## GeSi₅ (space group No. 146), neutral Hᵢ center, 48-atom cell, Si-rich
GGA-PBEsol results
formation energy E_f: 1.41 eV

## Ca₃PtAl₃Sn₂(101̄0) (space group No. 189), 18.8 Å film
GGA-PBEsol results
near-Fermi-level density of states (DOS, window half-width ≈ 0.2 eV): 0.482 states/eV per atom

## NiBi2O6 (space group P42/mnm)
GGA-PBEsol results
formation enthalpy: -0.85 eV per atom

## IrRhGa8Al2 (space group I422)
HSE results
formation enthalpy: -0.44 eV per atom

## BeHgZnS3 (space group Imm2), As substituting for S (next to 2 Be), 1 in 15
HSE results
calculated widest gap in the density of states around EF: 1.132 eV
calculated energy separation between the highest filled and lowest empty states: 0.807 eV
cell spin magnetic moment: 1 Bohr magnetons
maximum spin magnetic moment on a single atom: 0.240 Bohr magnetons

## Mg₂Cd₂HgS₅ (space group No. 8)
HISS results
average electron effective mass: 0.23 m_e

## Sr₂PdO₄ (space group No. 55)
OFR2 results
average electron effective mass: 1.36 m_e

## HfV₂O₆(110) (space group No. 12), 12.9 Å film
HSE results
γ_surf: 0.91 J m⁻²

## Zr₂Al₃(100) (space group No. 43), 11.9 Å film
WC results
E_vac − EF: 3.85 eV

## Mg₃Y₃Pt₂Al (space group No. 157), neutral v_Pt center, 54-atom cell
rSCAN results
near-Fermi-level density of states (DOS, window half-width ≈ 0.4 eV): 0.664 states/eV per atom

## IrNi(001) (space group No. 141), 5.6 Å film
r2SCAN+rVV10 results
remark: doubtful: it includes the strain energy of another functional's geometry
γ_surf: 3.46 J m⁻²

## LaRuSn₃(100) (space group No. 107), 9.5 Å film
r²SCAN results
E_vac − EF: 4.19 eV

## SrSn2Te3 (space group C2/m)
DFT-LDA results
average volume per atom: 32.3 A^3/atom

## Mg₃Y₃AgZn₂ (space group No. 157), neutral Zn_Y center, 27-atom cell, from the pure elements
GGA-PBEsol results
formation energy E_f: 1.43 eV

## Nb₂Pt₃ (space group No. 69)
PBEsol+DMFT results
calculated energy gap: 0.00 eV

## V₇Ru (space group No. 139)
r²SCAN results
near-Fermi-level density of states (DOS, window half-width ≈ 0.2 eV): 1.095 states/eV per atom

## SrCrMn₂F₈(010) (space group No. 65), 11.1 Å film
GGA-PBEsol results
remark: not the ground state
maximum spin magnetic moment on a single atom: 4.334 Bohr magnetons

## Be2GeSiAs4 (space group I-4)
GGA-PBEsol results
ΘD (elastic): 429.8 K

## Zn₈SeTe₇ (space group No. 25)
mBJ results
remark: doubtful
589 nm extinction coefficient: 0.001
193 nm extinction coefficient: 2.249

## LaCr₆S₈ (space group No. 148), P_S center (3-fold site), 1 in 16
HSE results
substitution energy E_sub: 1.74 eV

## Mg₃Ir₂CuIn₃(101̄0) (space group No. 189), 19.8 Å film
r²SCAN results
E_vac − EF: 4.16 eV

## Y₂RuIn₃(101̄0) (space group No. 194), 10.0 Å film
DFT-LDA results
near-Fermi-level density of states (DOS, window half-width ≈ 0.2 eV): 0.791 states/eV per atom

## Ba₂TaRuO₆ (space group No. 123)
HSE results
near-Fermi-level density of states (DOS, window half-width ≈ 0.4 eV): 0.058 states/eV per atom
spin polarization near EF: -99.94 %
maximum spin magnetic moment on a single atom: 0.667 Bohr magnetons

## SrYBS₄ (space group No. 11), neutral v_B center, 28-atom cell
r2SCAN+D3(BJ)-ATM results
cell spin magnetic moment: 0.925 Bohr magnetons
maximum spin magnetic moment on a single atom: 0.216 Bohr magnetons

## CdAlSbS (space group No. 160)
HSE results
unit-cell parameter a: 4.284 Å
length of lattice vector c: 20.65 Å
density: 4.451 g/cm^3
nearest-neighbor distance averaged over all atoms: 2.463 Å
min. internuclear distance: 2.291 Å

## Sr10Bi4O3 (space group I4/mmm), neutral Bi-on-Sr antisite (site 2 of 4), 34-atom cell
HSE12s results
remark: doubtful
near-Fermi-level density of states (DOS, window half-width ≈ 0.4 eV): 0.243 states/eV per atom

## KSnFBr₂ (space group No. 11), 2D sheet, 1 layer
HSE12s results
VBM depth below vacuum: 6.50 eV

## LaNiO₃ (space group No. 167), Hf_La center, 1 in 8
HSE results
spin polarization near EF: 100 %
cell spin magnetic moment: 9 Bohr magnetons
maximum spin magnetic moment on a single atom: 1.527 Bohr magnetons

## Sr₄IrO₆ (space group No. 167), Sn_Ir center, 1 in 4
r2SCAN+rVV10 results
cell spin magnetic moment: 3 Bohr magnetons
maximum spin magnetic moment on a single atom: 0.585 Bohr magnetons

## Hg₂Zn₅S₆Te (space group No. 160), Bi_S center (site 2 of 6), 1 in 18
HISS results
remark: doubtful
cell spin magnetic moment: 0.500 Bohr magnetons
maximum spin magnetic moment on a single atom: 0.087 Bohr magnetons

## Mg₂CdZn₂Te₅ (space group No. 119), Cu_Mg center, 1 in 10
r2SCAN+rVV10 results
calculated widest gap in the density of states around EF: 1.767 eV
calculated energy separation between the highest filled and lowest empty states: 0.000 eV

## Cs₂MgCdBi₂ (space group No. 115), neutral Cd_Mg center, 24-atom cell
GGA-PBEsol results
near-Fermi-level density of states (DOS, window half-width ≈ 0.4 eV): 0.104 states/eV per atom